Simulation summary

MACE-MPA-0 (machine-learned potential) run on Ru2PdNiSi2 (P-6m2) finished: bulk modulus B0 = 256 GPa
GFN1-xTB (tight binding) run on SnGe9 (Imm2, #44) finished: bulk modulus B0 = 69 GPa
r²SCAN run on SiSn (P6_3mc, #186) finished: bulk modulus B0 = 64 GPa
PBE run on fluorite-type SnO2 (Fm-3m) finished: bulk modulus B0 = 170 GPa [experiment: SnO2 (rutile, P42/mnm): bulk modulus = 203 GPa]
MACE-MPA-0 (machine-learned potential) run on Al2YLaO6 (Imm2, #44) finished: bulk modulus B0 = 187 GPa
r²SCAN+rVV10 run on Sr2ZrGeO6 (Amm2) (remark: doubtful: the cell is unstable against strain in DFT) finished: bulk modulus B0 = 127 GPa
PET-OMat-S (machine-learned potential) run on Cd3B2Ge3C2 (P-6m2, #187) finished: bulk modulus B0 = 84 GPa
PBE+D3(BJ) run on Ba2InSbO6 (P4/mmm) finished: bulk modulus B0 = 119 GPa